Computed values

Calculations on Y<sub>7</sub>Ni<sub>2</sub>TeSe [#44] (uniaxially strained by -1% along [001]) with DFT (r2SCAN) yield a total energy per atom referenced to zero strain of 0.534 meV per atom and a σ<sub>uniaxial</sub> (tensile > 0) of -0.704 GPa. With MACE-MPA-0 (machine-learned potential), we obtain for GaAlN<sub>2</sub> [#8] ((100) biaxial strain, ε = -0.75%) a total energy per atom referenced to zero strain of 1.636 meV per atom and an average in-plane stress (tensile positive) of -3.171 GPa.